First-principles data

According to SCAN, Ca2PtLi (Cm) has a calculated electronic band gap of 0.00 eV.
According to hybrid DFT (HSE06), In3Al2P4As (Imm2) has a calculated electronic band gap of 1.94 eV.
At the HSE06@PBE level, 2H-WS2 shows a calculated electronic band gap of 1.47 eV. Experimentally, WS2 (P63/mmc) has a band gap of 1.35 eV (2H, bulk).
At the HISS level, a sheet of Sn3Se3S (P21/m) (1 layer) shows a calculated electronic band gap of 0.91 eV.
At the DFT (r2SCAN) level, a two-dimensional structure of HfTa2Te6 (C2/m) (number of layers: 2) shows a calculated electronic band gap of 0.00 eV.
According to HSE12, a (110)-oriented Tl2ZrBr6 surface (C2/m) (11.9 Å slab) (remark: doubtful: the cells may differ in a second way, such as a distortion that only some of them made, so their differences needn't come from the stated change) has a calculated electronic band gap of 4.12 eV.
According to hybrid DFT (HSE06), the (010) surface of InGaPAs (Pmm2) (10.2 Å film) has a calculated electronic band gap of 1.26 eV.
At the hybrid DFT (HSE06) level, Co2ZnSn4 (R-3m) shows a calculated electronic band gap of 0.00 eV.
At the r2SCAN+SOC level, NbMo2Ir (Ama2) shows a calculated electronic band gap of 0.00 eV.
At the hybrid DFT (HSE06) level, a (110)-oriented YSc2Ir3 surface (P4/mmm) (6.8 Å slab) shows a calculated electronic band gap of 0.00 eV.
At the DFT (r2SCAN) level, a (100)-oriented In2Al3Sb5 surface (I-4m2) (4.5 Å slab) shows a calculated electronic band gap of 1.53 eV.
According to SOGGA11, CdHg2Se3 (Cc) has a calculated electronic band gap of 0.50 eV.
According to hybrid DFT (HSE06), a (10-10)-oriented Mg3Pd2Ag3 surface (P-62m) (18.8 Å slab) has a calculated electronic band gap of 0.00 eV.
According to hybrid DFT (HSE06), a (010)-oriented RbKSe5 surface (Cm) (16.8 Å slab) has a calculated electronic band gap of 1.72 eV.
According to PBEsol+DMFT, a (110)-oriented TaMn2Si surface (Fm-3m) (6.2 Å slab) has a calculated electronic band gap of 0.00 eV.
At the hybrid DFT (HSE06) level, the (100) surface of BaCuSeF (P4/nmm) (8.3 Å film) shows a calculated electronic band gap of 2.55 eV. Experimentally, BaCuSeF (P4/nmm) has a band gap of 3.0 eV (298 K, bulk sample, undoped).